{"compound": "ScAuGe(10-12) surface", "space_group": "#186", "method": "r²SCAN", "surface energy [J/m²]": 1.3}
{"compound": "Li2InAlS4(101) surface", "space_group": "#82", "method": "r²SCAN", "surface energy [J/m²]": 0.6}
{"compound": "Ta4NiGa(102) surface", "space_group": "#125", "system": "no spin", "method": "r²SCAN", "surface energy [J/m²]": 2.9}
{"compound": "chalcopyrite ZnGeP2", "space_group": "I-42d", "system": "(102) surface", "method": "r²SCAN", "surface energy [J/m²]": 0.9}
{"compound": "CaCuBi(110) surface", "space_group": "#216", "method": "r²SCAN", "surface energy [J/m²]": 0.8}
{"compound": "perovskite CaNbO3(010) surface", "method": "r²SCAN", "surface energy [J/m²]": 1.3}
{"compound": "CoNi", "space_group": "Fd-3m", "system": "(331) surface", "method": "r²SCAN", "surface energy [J/m²]": 2.5}
{"compound": "NaB3H8(011) surface", "space_group": "#31", "method": "r2SCAN+rVV10", "surface energy [J/m²]": 0.2}
{"compound": "Sr4V4O11", "space_group": "Pm", "system": "(100) surface", "method": "r²SCAN", "surface energy [J/m²]": 1.1}
{"compound": "Zr2Rh5Ga", "space_group": "Pbam", "system": "(031) surface", "method": "r²SCAN", "surface energy [J/m²]": 2.3}
{"compound": "In3GaO6(332) surface", "space_group": "#206", "method": "r²SCAN", "surface energy [J/m²]": 1.1}
{"compound": "Fe5Co4(301) surface", "space_group": "#139", "method": "r²SCAN", "surface energy [J/m²]": 2.6}
{"compound": "Ga2SiS(211) surface", "space_group": "#122", "method": "r²SCAN", "surface energy [J/m²]": 0.8}
{"compound": "SnI2Cl2(11-1) surface", "space_group": "#15", "method": "r2SCAN+rVV10", "surface energy [J/m²]": 0.1}
{"compound": "Ag2I3Br", "space_group": "P21/m", "system": "(20-1) surface", "method": "r2SCAN+rVV10", "surface energy [J/m²]": 0.2}
{"compound": "CuScSe2(103) surface", "space_group": "#122", "method": "r2SCAN+rVV10", "remark": "perhaps lowered by a distortion", "surface energy [J/m²]": 0.6}